1. 4H-gallium(II) selenide, sheet, 4 layers: r2SCAN+D4 E_vac − E_CBM 3.9 eV; vs measured: GaSe (phase not stated): electron affinity 3.35 eV
2. Bi2SbAsS3Te3, sheet: revTPSS (remark: doubtful) ionization potential 6.0 eV
3. SnSi9C2 (Cm), neutral C vacancy (next to 4 Si), 36-atom cell: DFT-PBE density of electronic states g(E) within roughly 0.4 eV on either side of the Fermi level 0.154 states/eV per atom
4. CoNiSi (Pmn21), (100) surface, 7.4 Å film: DFT-r2SCAN density of electronic states g(E) within roughly 0.2 eV on either side of the Fermi level 1.022 states/eV per atom
5. trigonal ordered GaSe0.5S0.5 (P3m1, No. 156), sheet, 4 layers: r2SCAN+D3(BJ) hole effective mass m_h* harmonically averaged over directions 3.639 mₑ
6. rhombohedral sodium niobium oxide (R3c, No. 161), (11-20)-oriented surface, 10.8 Å film: HSE06@PBE ionization potential 7.7 eV
7. rhombohedral LiF2H (R-3m, No. 166), substitutional cadmium on the lithium site (CdLi), 1 in 16: BLYP M_tot per cell 1 μ_B, maximum atom-resolved spin moment 0.503 μ_B
8. cubic ZrAgCu4 (F-43m, No. 216), substitutional tantalum on the zirconium site (TaZr), 1 in 4: DFT-PBEsol ΔE_sub 1.6 eV